Crystal & Symmetry & System & Method & Remark & Result \\
\hline
ion-pair production in the gas phase (e + GeCl$_{2}$(OH)$_{2}$ → GeCl$_{2}$(OH)⁺ + OH⁻ + e) & - & - & B2GP-PLYP-D3(BJ)//ωB97X-D3(BJ) & not checked against measurements & 0 K thermochemical limit for the reaction 10.72 eV \\
bare NiSi(010), in the setting Pnma, whose b is the shortest axis & - & C atom (in C4F5; bonded to 2 C, and to Ni of the surface) of reacted hexafluorobutadiene (split into C4F5 (on Ni and Si) and F (on Si)), coverage 0.89 per nm² & RPBE ΔSCF on r2SCAN+rVV10 geometries & not checked against measurements; the thin slab distorts; the surface is metastable, as it has a lower form; other products may be lower & core-level C 1s binding-energy shift (relative to C bonded to 2 C and F in gaseous C4F6, after adding the adsorbate-free surface's work function) -6.16 eV \\
the aqueous equilibrium [Ce(H2O)9]⁴⁺ + C2O4²⁻ ⇌ [Ce(C2O4)(H2O)6]²⁺ + 3 H2O & - & ligand, in any protonation state: oxalate & r2SCAN-D4/SMD//B3LYP-D4 with no outer waters & the same calculation in ωB97M-V/SMD missed its lab check; the method's mean absolute error on like measurements is 8.8 log units & log10 of the stability constant at 25 °C 28.8 \\
a free-standing (100) film of 6 cation layers cut from antipolar orthorhombic (Pbca) HfO2 & - & indexed on a 10.0 × 5.2 × 5.0 Å cell, with 1 × (O replaced by NH) on each face per 26 Å² cell & r2SCAN+rVV10 & not checked against measurements & ⟨d$_{M}$–O⟩ for surface μ_4-O 2.18 Å; ⟨q$_{Bader}$⟩ of surface O_4c -1.35 e \\
wurtzite-type GaN with Sc substituting 16.7% of the cations in c-axis-oriented columns & - & stress-free, Ga40Sc8N48 cell, single domain & DFT-PBEsol & the same calculation in r2SCAN+rVV10 missed its lab check & piezoelectric modulus d$_{33}$ 5.6 pm/V; piezoelectric modulus d$_{31}$ -2.5 pm/V; piezoelectric modulus d$_{15}$ -3.5 pm/V; substrate-clamped piezoelectric response d33,f along c 3.86 pm/V \\
wurtzite ZnO & P63mc & Fe on Zn's site, charge +1, spin 5/2, about C3v symmetry, nucleus: Zn with 4 O at 1.95 to 2.04 Å, 3.24 Å from the atom with the most spin, mean of 3 alike & PBEsol on HSE06 geometries & the isotropic part lacks core polarization & ⁶⁷Zn Fermi contact parameter a 0.83 MHz; axial hyperfine parameter b(⁶⁷Zn) (where A∥ = a + 2b) 0.26 MHz \\
Si(001)-(2×1) with SB steps having rebonded edges and H passivation away from the reaction site & - & reaction SiH2Cl2(g) → SiH2Cl* + Cl* (dissociative adsorption) at two neighbouring rebonded atoms at a step's foot (bare Ge and bare Ge), 4.73 nm² cell & rev-vdW-DF2//r2SCAN+rVV10 & not checked against measurements & adsorption energy before reaction (negative if bound) -0.61 eV; energy change on going from the separated reactants to the product -1.80 eV \\
one Ti atom on free-standing monolayer 1H-MoS2 with one Mo vacancy & - & where it lands & r2SCAN+rVV10 & this method missed its lab check & absolute out-of-plane displacement from the sheet mid-plane 0.00 Å \\